Calculations on ecandrewsite (ZnTiO3) with r²SCAN+U, scaled to measurement yield an E_em(Mn²⁺) from r²SCAN+U of 1.76 eV.

Calculations on Mg3HgB6O13 in No. 8 (ion: Mn2+) with r²SCAN+U, scaled to measurement yield an E_em(Mn²⁺) from r²SCAN+U of 2.34 eV.

With r²SCAN+U, scaled to measurement, we obtain for LiMgZnBeScSe5 in No. 1 (ion: Mn2+) an E_em(Mn²⁺) from r²SCAN+U of 1.78 eV.

With r²SCAN+U, scaled to measurement, we obtain for YMgSiO4F in No. 15 an E_em(Mn²⁺) from r²SCAN+U of 1.77 eV.